formula & symmetry & case & theory & remark & result \\
\hline
GeSiCSn & Cm & +0.75% biaxial strain in the (100) plane & DFT (LDA) & - & density of states within about 0.2 eV of the Fermi level 0.253 states/eV per atom; energy relative to the unstrained cell 0.950 meV/atom; mean in-plane stress, positive in tension 1.029 GPa \\
ordered Zr0.5Ti0.5Se2 & No. 119 & biaxial ε_∥ = +1.5%, (001) plane & revPBE & doubtful & density of states within about 0.2 eV of the Fermi level 0.209 states/eV per atom \\
tantalum carbide & No. 194 & - & DFT-PBEsol & - & density of states within about 0.2 eV of the Fermi level 0.402 states/eV per atom; mean Fermi velocity 4.861 10⁵ m/s \\
lithium titanium sulfide (LiTi3S6) & No. 164 & biaxial ε_∥ = +3%, (0001) plane & GFN1-xTB (tight binding) & doubtful: it relaxed to a cell whose proportions differ from the given one's by over 8% & density of states within about 0.2 eV of the Fermi level 1.216 states/eV per atom; energy relative to the unstrained cell 10.57 meV/atom; mean in-plane stress, positive in tension 3.227 GPa \\
CSi5 & No. 156 & - & DFT-PBEsol & - & density of states within about 0.2 eV of the Fermi level 0.133 states/eV per atom \\
CsCl-type CoTi & - & - & DFT-PBE & - & density of states within about 0.2 eV of the Fermi level 0.904 states/eV per atom; mean Fermi velocity 3.395 10⁵ m/s; spin polarisation near the Fermi level 41.93 %; largest spin moment on one atom 0.948 μB \\
zirconium titanium niobium nitride (ZrTi2Nb2N5) & No. 160 & uniaxial strain ∥ [0001]: -3.6%, transverse dimensions constant & LAK & doubtful: the k-mesh, or the interpolation on it, may be too coarse & density of states within about 0.2 eV of the Fermi level 0.406 states/eV per atom \\
intermetallic WCo2 & No. 227 & - & DFT-PBEsol & - & density of states within about 0.2 eV of the Fermi level 1.603 states/eV per atom; spin polarisation near the Fermi level -10.60 %; shear modulus (Hill average) 164.5 GPa; Young's modulus (Hill average) 420.7 GPa; elastic constant C11 499.2 GPa; elastic constant C12 226.2 GPa \\
NbSi3C2Ge2 & P3m1 & - & DFT-PBEsol & - & density of states within about 0.2 eV of the Fermi level 0.275 states/eV per atom \\
zirconium monobromide & No. 166 & biaxial ε_∥ = +1.6%, (0001) plane & vdW-DF-cx & doubtful & density of states within about 0.2 eV of the Fermi level 0.172 states/eV per atom \\
C15 Ir2La & - & - & WC & doubtful & density of states within about 0.2 eV of the Fermi level 0.563 states/eV per atom \\
hafnium zirconium silicide (Hf3Zr4Si) & No. 25 & - & DFT (LDA) & - & density of states within about 0.2 eV of the Fermi level 1.058 states/eV per atom \\